Calculated properties

DFT-r2SCAN gives Sn2Si3C4Ge (space group R3m) (at 3 GPa) a N(E) within ~0.2 eV of EF of 0.097 states/eV per atom.
DFT-r2SCAN predicts that MnCo2Al (space group No. 225) (+0.8% biaxial strain in the (001) plane) has a N(E) within ~0.2 eV of EF of 0.591 states/eV per atom, a mean Fermi velocity ⟨vF⟩ of 1.877 10⁵ m/s, a spin polarization near EF of 26.31 %, a maximum local spin moment of 2.935 μ_B, a strain energy of 1.225 meV per atom and an average in-plane stress (tensile positive) of 2.160 GPa.